DFT results

| crystal | space group | theory | result |
|---|---|---|---|
| Cr1 O6 U1 Y1 | P-31c, #163 | HSE06 | theoretical minimum vertical gap between the valence and conduction bands 3.27 eV; theoretical band gap with SOC 3.09 eV |
| Cs1 O6 Pt1 W1 | Imma, #74 | HSE06 | theoretical minimum vertical gap between the valence and conduction bands 0.19 eV |
| C16H6F10N2 | P-1, #2 | r2SCAN+rVV10 | theoretical minimum vertical gap between the valence and conduction bands 2.62 eV |
| Ag1 F6 Fr2 Lu1 | Fm-3m, #225 | HSE06 | theoretical minimum vertical gap between the valence and conduction bands 5.40 eV; theoretical band gap with SOC 5.05 eV; theoretical lowest direct bandgap including spin-orbit interaction 5.31 eV |